We ran PBEsol with a finer k-mesh on r2SCAN+rVV10 geometries on a wurtzite-phase Al₀.₆₇Sc₀.₃₃N(0001) layer between two platinum (111) contacts held at the same potential (8 cation planes thick, ordered alloy with zigzag chains of the rarer cation, fcc Pt strained to fit the film, abrupt single-domain model, polarized from bottom to top, with one added N atom in the layer of cation plane 6 from the bottom, one per 55 Å², neutral cell) (remark: not checked against measurements) and found that its formation energy of the inserted nitrogen atom relative to N₂ at 0 K, uncorrected is 2.77 eV.